Relaxed structures from a DFT study of Be on Si's site next to interstitial F in SiC (P63mc)

They can include metastable forms and reference structures, such as a clean host or a free molecule. Learned potentials proposed many of the starting structures, and made any amorphous part.

A periodic cell (BeC200FSi199, charge -3), relaxed in HSE06:
401
Lattice="15.3642 0 0 -7.6821 13.3058 0 0 0 20.1129" pbc="T T T"
Si -0.001 0.001 -0.002
Si 6.146 0.002 0
Si 12.292 0 -0.002
Si 1.537 2.662 -0.002
Si 4.61 2.662 0
Si 7.682 2.661 0
Si -3.073 5.321 -0.001
Si 0.001 5.322 -0.001
Si 3.074 5.322 0
Si 6.146 5.322 0
Si 9.218 5.322 0
Si -4.61 7.983 -0.001
Si -1.536 7.984 0
Si 1.537 7.984 -0.001
Si 4.61 7.983 -0.002
Si -3.073 10.646 -0.001
Si 0.001 10.646 -0.001
Si 6.145 10.646 -0.002
C 0.001 0.001 1.879
C 3.075 0.001 1.879
C 6.146 0.001 1.883
C 9.216 0.001 1.879
C 12.29 0.001 1.878
C -1.537 2.664 1.874
C 1.539 2.663 1.88
C 4.61 2.662 1.885
C 7.682 2.661 1.885
C 10.753 2.663 1.879
C -3.073 5.323 1.882
C 0 5.323 1.882
C 3.073 5.322 1.884
C 6.146 5.322 1.885
C 9.218 5.322 1.883
C -4.609 7.983 1.883
C -1.537 7.984 1.884
C 1.536 7.983 1.882
C 4.609 7.981 1.88
C 7.682 7.981 1.879
C -6.143 10.643 1.874
C -3.073 10.645 1.883
C -0.001 10.645 1.882
C 3.07 10.643 1.874
C 6.145 10.644 1.879
Si -0.002 1.778 2.512
Si 3.072 1.774 2.517
Si 6.146 1.774 2.518
Si 9.22 1.773 2.519
Si 12.292 1.777 2.513
Si -1.537 4.435 2.516
Si 1.536 4.435 2.517
Si 4.609 4.436 2.518
Si 7.683 4.435 2.518
Si 10.755 4.435 2.517
Si -3.073 7.096 2.517
Si 0 7.097 2.517
Si 3.073 7.097 2.517
Si 6.145 7.098 2.517
Si 9.218 7.096 2.517
Si -4.61 9.758 2.516
Si -1.536 9.759 2.517
Si 1.537 9.758 2.516
Si 4.605 9.757 2.512
Si 7.685 9.757 2.511
Si -6.144 12.417 2.511
Si -3.073 12.419 2.517
Si 0.001 12.419 2.517
Si 3.071 12.417 2.513
Si 6.145 12.419 2.521
C 0 1.785 4.388
C 3.072 1.775 4.406
C 6.146 1.774 4.407
C 9.22 1.774 4.405
C 12.291 1.784 4.388
C -1.537 4.439 4.4
C 1.537 4.438 4.404
C 4.609 4.436 4.407
C 7.682 4.435 4.407
C 10.755 4.437 4.402
C -3.073 7.097 4.404
C -0.001 7.097 4.404
C 3.071 7.095 4.404
C 6.145 7.097 4.406
C 9.22 7.095 4.404
C -4.608 9.757 4.402
C -1.537 9.758 4.404
C 1.534 9.757 4.4
C 4.6 9.752 4.388
C 7.691 9.752 4.387
C -6.137 12.414 4.387
C -3.071 12.419 4.404
C -0.002 12.418 4.402
C 3.064 12.414 4.388
C 6.145 12.419 4.401
Si 0.012 0.009 5.02
Si 12.277 0.009 5.03
Si 1.531 2.662 5.034
Si 4.608 2.66 5.033
Si 7.686 2.659 5.036
Si 10.76 2.66 5.038
Si 13.826 2.659 5.04
Si -3.072 5.321 5.033
Si -0.003 5.322 5.032
Si 3.071 5.324 5.033
Si 6.146 5.324 5.033
Si 9.221 5.322 5.033
Si -4.61 7.985 5.032
Si -1.537 7.984 5.031
Si 1.535 7.986 5.032
Si 4.606 7.988 5.034
Si 7.685 7.987 5.032
Si -3.074 10.644 5.032
Si 0.001 10.645 5.033
Si 3.073 10.648 5.04
Si 6.144 10.63 5.02
Si 9.216 10.647 5.035
Si -4.611 13.302 5.032
Si -1.535 13.304 5.033
Si 1.54 13.302 5.038
C 0.075 0.046 6.848
C 6.144 10.558 6.848
C 3.09 0 6.914
C 6.146 0 6.914
C 12.216 0.043 6.854
C -1.538 2.671 6.908
C 1.543 2.677 6.914
C 4.611 2.662 6.916
C 7.683 2.661 6.916
C 10.75 2.676 6.91
C -3.074 5.326 6.914
C 0 5.326 6.913
C 3.072 5.323 6.915
C 6.146 5.321 6.916
C 9.219 5.322 6.914
C -4.609 7.983 6.914
C -1.537 7.984 6.913
C 1.534 7.982 6.913
C 4.599 7.97 6.914
C 7.691 7.969 6.914
C -6.144 10.644 6.911
C -3.072 10.645 6.914
C -0.004 10.644 6.914
C 3.064 10.641 6.907
C 1.521 13.303 6.91
Si 1.547 0.895 7.534
Si 4.614 0.883 7.545
Si 6.149 3.546 7.545
Si 12.297 3.541 7.549
Si 3.071 3.552 7.545
Si -1.538 6.208 7.544
Si 1.533 6.211 7.545
Si 4.606 6.21 7.545
Si 7.688 6.208 7.545
Si 10.756 6.209 7.544
Si -3.074 8.871 7.543
Si 0 8.872 7.544
Si 6.144 8.858 7.534
Si 9.216 8.88 7.545
Si -4.618 11.529 7.545
Si -1.535 11.531 7.544
Si 1.546 11.531 7.549
Si 7.687 0.881 7.551
Si 10.747 0.892 7.571
Si 13.818 0.863 7.593
Si -0.012 3.544 7.55
Si 9.227 3.547 7.551
Si 3.071 8.883 7.55
Si 4.625 11.553 7.593
Si 7.647 11.552 7.553
F 6.153 12.415 8.171
C 1.551 0.888 9.432
C 4.613 0.886 9.437
C 7.676 0.882 9.439
C 10.735 0.899 9.42
C 6.148 3.547 9.436
C 0.008 3.575 9.441
C 3.076 3.55 9.437
C 9.22 3.557 9.439
C 12.29 3.561 9.438
C -1.537 6.214 9.436
C 1.535 6.21 9.437
C 4.609 6.206 9.437
C 7.685 6.208 9.437
C 10.756 6.212 9.437
C -3.072 8.871 9.436
C -0.004 8.87 9.436
C 3.054 8.85 9.441
C 6.152 8.858 9.432
C 9.227 8.863 9.44
C -4.598 11.528 9.44
C -1.538 11.53 9.437
C 1.525 11.527 9.438
C 13.855 0.975 9.469
C 4.547 11.464 9.469
C 7.739 11.499 9.483
Si 3.068 0.002 10.05
Si 9.264 0.013 10.039
Si 10.767 2.616 10.039
Si 1.529 2.658 10.047
Si 7.693 2.655 10.049
Si 4.609 7.992 10.047
Si 7.678 7.987 10.05
Si 6.151 0.002 10.053
Be 12.284 0.005 10.072
Si 15.325 0.023 10.051
Si -1.535 2.662 10.068
Si 4.61 2.66 10.051
Si 0.003 5.325 10.054
Si 3.072 5.323 10.053
Si 6.148 5.323 10.051
Si 9.22 5.317 10.053
Si 12.289 5.315 10.053
Si -1.536 7.984 10.054
Si 1.535 7.98 10.054
Si 10.755 7.981 10.054
Si -6.131 10.636 10.079
Si -3.07 10.647 10.054
Si 3.073 10.643 10.068
Si 0.006 10.65 10.053
Si 6.106 10.667 10.051
C 1.536 2.662 11.943
C 4.61 2.661 11.942
C 7.684 2.66 11.942
C 10.758 2.661 11.941
C -3.072 5.326 11.945
C -0.001 5.327 11.947
C 3.072 5.323 11.943
C 6.147 5.322 11.942
C 9.221 5.323 11.944
C -4.607 7.983 11.946
C -1.537 7.984 11.945
C 1.532 7.983 11.947
C 4.608 7.984 11.943
C 7.684 7.984 11.944
C -3.071 10.643 11.946
C -0.002 10.643 11.945
C -4.608 13.304 11.944
C -1.536 13.304 11.944
C 1.538 13.304 11.941
C 0.003 0.003 11.953
C 12.289 0.001 11.974
C -1.537 2.678 11.964
C -6.132 10.637 11.966
C 3.058 10.637 11.964
C 6.145 10.641 11.953
Si 12.294 1.739 12.547
Si 3.105 12.435 12.547
Si 6.114 12.437 12.545
Si -0.01 1.772 12.564
Si 3.069 1.773 12.563
Si 6.15 1.773 12.564
Si 9.231 1.767 12.558
Si -1.538 4.432 12.574
Si 1.533 4.434 12.565
Si 4.609 4.436 12.564
Si 7.685 4.433 12.564
Si 10.758 4.424 12.561
Si -3.073 7.094 12.568
Si 0 7.097 12.57
Si 3.073 7.1 12.565
Si 6.145 7.101 12.563
Si 9.218 7.096 12.566
Si -4.606 9.756 12.578
Si -1.534 9.76 12.568
Si 1.538 9.761 12.574
Si 4.606 9.768 12.564
Si 7.676 9.765 12.566
Si -6.155 12.421 12.566
Si -3.073 12.42 12.566
Si 0.012 12.422 12.561
C 0 1.776 14.467
C 3.073 1.775 14.462
C 6.146 1.774 14.461
C 9.22 1.774 14.462
C 12.292 1.783 14.468
C -1.536 4.442 14.471
C 1.536 4.436 14.463
C 4.609 4.436 14.461
C 7.683 4.435 14.461
C 10.755 4.437 14.462
C -3.073 7.097 14.465
C -0.001 7.097 14.466
C 3.072 7.097 14.463
C 6.146 7.096 14.462
C 9.219 7.097 14.464
C -4.605 9.755 14.472
C -1.537 9.757 14.465
C 1.531 9.754 14.471
C 4.608 9.757 14.467
C 7.684 9.756 14.467
C -6.143 12.419 14.467
C -3.072 12.418 14.464
C -0.001 12.418 14.462
C 3.065 12.414 14.468
C 6.153 12.415 14.467
Si 3.071 -0.001 15.079
Si 6.148 -0.001 15.078
Si 12.292 0 15.062
Si 1.533 2.66 15.079
Si 4.609 2.66 15.078
Si 7.687 2.659 15.076
Si 10.761 2.659 15.076
Si 13.823 2.661 15.078
Si -3.073 5.322 15.081
Si -0.001 5.323 15.082
Si 3.072 5.323 15.079
Si 6.147 5.323 15.078
Si 9.221 5.321 15.078
Si -4.608 7.983 15.083
Si -1.537 7.984 15.082
Si 1.535 7.985 15.082
Si 4.609 7.988 15.079
Si 7.682 7.986 15.079
Si -6.146 10.645 15.079
Si -3.071 10.645 15.083
Si 0 10.646 15.081
Si 3.071 10.65 15.078
Si 6.146 10.65 15.076
Si 1.542 13.303 15.076
Si 7.678 13.303 15.076
C 0.002 0.001 16.97
C 3.074 0.001 16.969
C 6.146 0.001 16.969
C 9.217 0.001 16.97
C 12.291 0 16.965
C -1.535 2.663 16.971
C 1.538 2.662 16.969
C 4.61 2.662 16.968
C 7.682 2.662 16.968
C 10.753 2.662 16.97
C -3.074 5.323 16.971
C 0.001 5.323 16.972
C 3.073 5.322 16.969
C 6.146 5.322 16.968
C 9.218 5.322 16.969
C -4.609 7.983 16.972
C -1.536 7.984 16.971
C 1.537 7.982 16.972
C 4.609 7.982 16.969
C 7.682 7.982 16.969
C -6.145 10.645 16.97
C -3.072 10.645 16.972
C -0.001 10.645 16.971
C 3.072 10.643 16.971
C 6.146 10.643 16.97
Si 1.535 0.887 17.596
Si 4.61 0.888 17.596
Si 7.683 0.887 17.596
Si 10.757 0.886 17.593
Si 13.826 0.886 17.593
Si 0 3.548 17.596
Si 3.073 3.548 17.596
Si 6.147 3.548 17.596
Si 9.219 3.547 17.596
Si 12.291 3.547 17.595
Si -1.537 6.209 17.597
Si 1.537 6.209 17.598
Si 4.61 6.209 17.596
Si 7.682 6.209 17.596
Si 10.754 6.208 17.598
Si -3.073 8.871 17.598
Si 0.001 8.871 17.597
Si 3.074 8.871 17.596
Si 6.145 8.872 17.596
Si 9.218 8.871 17.596
Si -4.61 11.533 17.596
Si -1.536 11.533 17.598
Si 1.538 11.533 17.595
Si 4.609 11.534 17.593
Si 7.68 11.533 17.595
C 1.538 0.888 19.488
C 4.61 0.888 19.488
C 7.681 0.888 19.488
C 10.754 0.888 19.487
C 13.828 0.888 19.486
C 0.002 3.549 19.488
C 3.074 3.549 19.488
C 6.146 3.548 19.489
C 9.217 3.549 19.488
C 12.29 3.549 19.487
C -1.536 6.21 19.49
C 1.537 6.209 19.49
C 4.61 6.208 19.488
C 7.682 6.208 19.488
C 10.754 6.209 19.49
C -3.073 8.871 19.49
C 0 8.871 19.49
C 3.073 8.869 19.488
C 6.146 8.869 19.488
C 9.218 8.869 19.488
C -4.608 11.533 19.488
C -1.536 11.533 19.49
C 1.535 11.532 19.487
C 4.609 11.532 19.486
C 7.682 11.532 19.487
Si 3.073 0.002 20.111
Si 9.219 0.001 20.11
Si -1.537 2.661 20.108
Si 10.754 2.661 20.11
Si 7.681 7.983 20.111
Si -6.146 10.645 20.108
Si 3.073 10.645 20.108

A periodic cell (BeC200FSi199, net moment 1 μB), relaxed in DD-r2SCAN (15.1% exact exchange):
401
Lattice="15.3472 0 0 -7.6736 13.2911 0 0 0 20.0951" pbc="T T T"
Si -0.002 5.32 -0.001
Si 3.069 5.32 -0.001
Si 6.14 5.32 -0.001
Si 1.532 7.978 -0.002
Si 4.605 7.978 -0.002
C 10.742 7.694 1.729
C -3.02 10.694 1.807
C 9.158 10.694 1.807
C -0.009 0.018 1.879
C 3.069 0.013 1.88
C 6.147 0.018 1.879
C 9.209 0 1.881
C 12.277 0 1.881
C -1.535 2.657 1.882
C 1.534 2.666 1.883
C 4.604 2.666 1.883
C 7.673 2.657 1.882
C 10.743 2.653 1.882
C -0.002 5.321 1.885
C 3.069 5.321 1.883
C 6.14 5.321 1.885
C 9.198 5.29 1.883
C 12.287 5.29 1.883
C -1.545 7.98 1.886
C 1.532 7.977 1.883
C 4.605 7.977 1.883
C 7.683 7.98 1.886
C -0.002 10.633 1.881
C 3.069 10.633 1.883
C 6.14 10.633 1.881
Be -4.605 10.148 2.087
Si -0.001 1.777 2.508
Si 3.069 1.777 2.508
Si 6.139 1.777 2.508
Si 9.207 1.77 2.509
Si 12.278 1.77 2.509
Si -1.529 4.421 2.512
Si 1.534 4.436 2.511
Si 4.604 4.436 2.511
Si 7.667 4.421 2.512
Si 10.743 4.42 2.511
Si -3.058 7.062 2.51
Si -0.005 7.096 2.511
Si 3.069 7.093 2.51
Si 6.143 7.096 2.511
Si 9.196 7.062 2.51
Si -1.57 9.768 2.49
Si 1.53 9.751 2.507
Si 4.608 9.751 2.507
Si 7.708 9.767 2.49
Si -6.147 12.408 2.486
Si -3.062 12.408 2.486
Si -0.003 12.406 2.505
Si 3.069 12.405 2.508
Si 6.14 12.406 2.505
F -4.604 9.304 3.341
C 0 1.774 4.401
C 3.069 1.773 4.401
C 6.138 1.774 4.401
C 9.207 1.771 4.402
C 12.278 1.771 4.402
C -1.535 4.43 4.405
C 1.534 4.433 4.402
C 4.604 4.433 4.402
C 7.672 4.43 4.405
C 10.743 4.426 4.405
C -3.084 7.091 4.416
C -0.006 7.092 4.404
C 3.069 7.091 4.402
C 6.143 7.092 4.404
C 9.222 7.091 4.416
C 1.532 9.748 4.4
C 4.605 9.748 4.4
C -1.545 9.75 4.398
C 7.683 9.75 4.398
C -6.14 12.401 4.396
C -3.069 12.401 4.396
C -0.001 12.406 4.399
C 3.069 12.405 4.4
C 6.139 12.406 4.399
C -4.605 9.719 4.77
Si -0.003 0.003 5.019
Si 3.069 -0.001 5.018
Si 6.14 0.003 5.019
Si 9.208 -0.001 5.021
Si 12.277 -0.001 5.021
Si -1.535 2.656 5.023
Si 1.535 2.66 5.022
Si 4.603 2.66 5.022
Si 7.673 2.656 5.023
Si 10.743 2.654 5.024
Si -0.001 5.318 5.024
Si 3.069 5.319 5.022
Si 6.139 5.318 5.024
Si 9.208 5.307 5.029
Si 12.277 5.307 5.03
Si -1.54 7.978 5.025
Si 1.533 7.976 5.022
Si 4.605 7.976 5.022
Si 7.677 7.978 5.025
Si 0 10.635 5.018
Si 3.069 10.633 5.02
Si 6.138 10.635 5.018
Si -3.013 10.666 5.088
Si 9.15 10.666 5.088
Si 10.743 7.886 5.176
C -1.534 2.655 6.908
C 1.535 2.658 6.907
C 4.603 2.658 6.907
C 7.672 2.655 6.908
C 10.743 2.654 6.909
C -0.001 5.316 6.909
C 3.069 5.317 6.907
C 6.139 5.316 6.909
C 9.208 5.308 6.917
C 12.277 5.308 6.917
C -1.538 7.974 6.913
C 1.533 7.974 6.907
C 4.605 7.974 6.907
C 7.676 7.974 6.913
C -0.002 10.632 6.907
C 3.069 10.631 6.906
C 6.14 10.632 6.907
C -7.674 13.289 6.908
C -4.605 13.289 6.907
C -1.536 13.289 6.908
C 1.534 13.289 6.907
C 4.604 13.289 6.907
C 10.743 7.933 7.01
C -3.063 10.635 6.954
C 9.201 10.635 6.954
Si 1.534 0.886 7.536
Si 4.604 0.886 7.536
Si 7.673 0.884 7.536
Si 10.743 0.882 7.536
Si 13.812 0.884 7.536
Si 0 3.543 7.536
Si 3.069 3.544 7.535
Si 6.138 3.543 7.536
Si 9.206 3.536 7.54
Si 12.279 3.536 7.54
Si -1.535 6.198 7.542
Si 1.534 6.202 7.536
Si 4.604 6.202 7.536
Si 7.673 6.198 7.542
Si 0 8.86 7.538
Si 3.069 8.86 7.535
Si 6.138 8.86 7.538
Si 1.535 11.517 7.535
Si 4.603 11.517 7.535
Si 10.743 6.166 7.587
Si -3.062 8.852 7.572
Si 9.2 8.852 7.572
Si -4.605 11.527 7.56
Si -1.524 11.524 7.558
Si 7.662 11.524 7.558
C 1.534 0.886 9.427
C 4.604 0.886 9.427
C 7.673 0.885 9.426
C 10.743 0.884 9.426
C 13.812 0.885 9.426
C -0.001 3.543 9.426
C 3.069 3.544 9.425
C 6.138 3.543 9.426
C 9.207 3.54 9.43
C 12.278 3.54 9.43
C -1.536 6.201 9.431
C 1.534 6.202 9.426
C 4.604 6.202 9.426
C 7.674 6.201 9.431
C -3.067 8.859 9.45
C -0.001 8.86 9.428
C 3.069 8.86 9.425
C 6.138 8.86 9.428
C 9.205 8.859 9.45
C -4.605 11.52 9.442
C -1.531 11.521 9.44
C 1.535 11.518 9.425
C 4.603 11.518 9.425
C 7.668 11.521 9.44
C 10.743 6.185 9.46
Si -1.534 2.656 10.048
Si 1.535 2.659 10.047
Si 4.603 2.659 10.047
Si 7.672 2.656 10.048
Si 10.743 2.654 10.049
Si 0.001 5.315 10.048
Si 3.069 5.316 10.047
Si 6.137 5.315 10.048
Si 1.535 7.974 10.047
Si 4.603 7.974 10.047
Si 3.069 10.632 10.046
Si 1.534 13.29 10.047
Si 4.603 13.29 10.047
Si -0.002 0.002 10.052
Si 3.069 0.003 10.053
Si 6.139 0.002 10.052
Si -3.066 5.307 10.061
Si 9.204 5.307 10.061
Si -1.531 7.972 10.057
Si 7.669 7.972 10.057
Si 10.743 7.968 10.062
Si -3.067 10.635 10.06
Si 0.003 10.632 10.052
Si 6.135 10.632 10.052
Si 9.205 10.635 10.06
C -0.001 0.002 11.933
C 3.069 0.003 11.933
C 6.139 0.002 11.933
C 9.208 0 11.93
C 12.277 0 11.93
C -1.534 2.658 11.931
C 1.534 2.659 11.93
C 4.603 2.659 11.93
C 7.672 2.658 11.931
C 10.743 2.657 11.932
C -3.067 5.313 11.94
C 0.001 5.316 11.931
C 3.069 5.317 11.93
C 6.137 5.316 11.931
C 9.205 5.313 11.94
C -1.533 7.973 11.937
C 1.535 7.974 11.93
C 4.603 7.974 11.93
C 7.671 7.973 11.937
C 10.743 7.973 11.94
C -6.14 10.634 11.938
C -3.069 10.634 11.938
C 0.001 10.632 11.933
C 3.069 10.633 11.929
C 6.137 10.632 11.933
Si 0 1.774 12.56
Si 3.069 1.775 12.56
Si 6.138 1.774 12.56
Si 9.207 1.772 12.56
Si 12.278 1.772 12.56
Si -1.532 4.428 12.563
Si 1.535 4.431 12.56
Si 4.603 4.431 12.56
Si 7.67 4.428 12.563
Si 10.743 4.428 12.563
Si -3.068 7.087 12.564
Si 0.002 7.087 12.562
Si 3.069 7.088 12.56
Si 6.136 7.087 12.562
Si 9.206 7.087 12.564
Si -4.605 9.747 12.563
Si -1.533 9.747 12.562
Si 1.536 9.746 12.56
Si 4.602 9.746 12.56
Si 7.671 9.747 12.562
Si -6.14 12.408 12.561
Si -3.07 12.408 12.561
Si 0 12.406 12.56
Si 3.069 12.405 12.559
Si 6.138 12.406 12.56
C 0 1.776 14.447
C 3.069 1.777 14.448
C 6.138 1.776 14.447
C 9.207 1.773 14.449
C 12.278 1.773 14.449
C -1.532 4.43 14.449
C 1.535 4.432 14.449
C 4.603 4.432 14.449
C 7.67 4.43 14.449
C 10.743 4.43 14.45
C -3.069 7.089 14.45
C 0.002 7.089 14.449
C 3.069 7.089 14.449
C 6.136 7.089 14.449
C 9.206 7.089 14.45
C -4.605 9.749 14.448
C -1.534 9.748 14.448
C 1.536 9.746 14.447
C 4.602 9.746 14.447
C 7.672 9.748 14.448
C -6.139 12.409 14.447
C -3.07 12.409 14.447
C 0 12.406 14.447
C 3.069 12.406 14.448
C 6.138 12.406 14.447
Si -0.001 0.004 15.066
Si 3.069 0.005 15.067
Si 6.139 0.004 15.066
Si 9.208 0.001 15.069
Si 12.277 0.001 15.069
Si -1.534 2.659 15.07
Si 1.534 2.661 15.07
Si 4.603 2.661 15.07
Si 7.672 2.659 15.07
Si 10.743 2.658 15.07
Si -3.067 5.316 15.066
Si 0.001 5.317 15.071
Si 3.069 5.318 15.071
Si 6.137 5.317 15.071
Si 9.205 5.316 15.066
Si -4.605 7.976 15.067
Si -1.533 7.975 15.068
Si 1.535 7.976 15.071
Si 4.603 7.976 15.071
Si 7.671 7.975 15.068
Si -6.14 10.636 15.065
Si -3.069 10.636 15.065
Si 0.002 10.633 15.067
Si 3.069 10.633 15.07
Si 6.136 10.633 15.067
C -0.002 0.008 16.945
C 3.069 0.008 16.947
C 6.14 0.008 16.945
C -3.066 5.315 16.946
C 9.204 5.315 16.946
C -4.605 7.976 16.947
C -1.533 7.976 16.948
C 7.67 7.976 16.949
C -6.142 10.639 16.943
C -3.067 10.639 16.943
C 0.004 10.633 16.946
C 6.134 10.633 16.946
C 9.208 0.001 16.952
C 12.277 0.001 16.952
C -1.535 2.661 16.953
C 1.534 2.663 16.953
C 4.604 2.663 16.953
C 7.673 2.661 16.953
C 10.743 2.659 16.953
C 0 5.319 16.955
C 3.069 5.319 16.955
C 6.138 5.319 16.955
C 1.535 7.977 16.955
C 4.603 7.977 16.955
C 3.069 10.634 16.953
Si 1.533 0.89 17.579
Si 4.604 0.89 17.579
Si 7.674 0.889 17.58
Si 10.743 0.887 17.581
Si 13.811 0.889 17.58
Si -0.001 3.547 17.583
Si 3.069 3.547 17.583
Si 6.139 3.547 17.583
Si 9.207 3.545 17.58
Si 12.278 3.545 17.58
Si -1.536 6.205 17.581
Si 1.534 6.205 17.584
Si 4.604 6.205 17.584
Si 7.673 6.205 17.581
Si 10.743 6.195 17.56
Si -3.065 8.868 17.568
Si -0.001 8.864 17.581
Si 3.069 8.863 17.583
Si 6.138 8.864 17.581
Si 9.203 8.868 17.568
Si -4.605 11.527 17.57
Si -1.527 11.527 17.566
Si 1.535 11.52 17.581
Si 4.603 11.52 17.581
Si 7.665 11.527 17.566
C 10.743 6.183 19.439
C -4.605 11.531 19.449
C -1.517 11.534 19.44
C 7.655 11.534 19.44
C 1.532 0.892 19.469
C 4.606 0.892 19.469
C 7.676 0.891 19.469
C 10.743 0.887 19.471
C 13.809 0.891 19.469
C -0.002 3.548 19.473
C 3.069 3.548 19.473
C 6.14 3.548 19.473
C 9.208 3.543 19.47
C 12.277 3.543 19.47
C -1.538 6.206 19.472
C 1.533 6.205 19.474
C 4.604 6.205 19.474
C 7.675 6.206 19.472
C -3.064 8.874 19.451
C -0.003 8.863 19.472
C 3.069 8.862 19.473
C 6.141 8.863 19.472
C 9.202 8.874 19.451
C 1.536 11.52 19.47
C 4.602 11.52 19.47
Si -4.605 7.975 20.015
Si 3.069 0.005 20.087
Si 6.143 0.005 20.087
Si 9.208 0.001 20.091
Si 12.277 0.001 20.091
Si 15.342 0.005 20.087
Si -1.536 2.66 20.092
Si 1.534 2.662 20.093
Si 4.604 2.662 20.093
Si 7.674 2.66 20.092
Si 10.743 2.658 20.091
Si 9.208 5.314 20.089
Si 12.277 5.314 20.089
Si -1.542 7.98 20.091
Si 7.68 7.98 20.091
Si -0.002 10.639 20.09
Si 3.069 10.635 20.093
Si 6.139 10.639 20.09
Si -3.051 10.66 20.062
Si 9.189 10.66 20.062
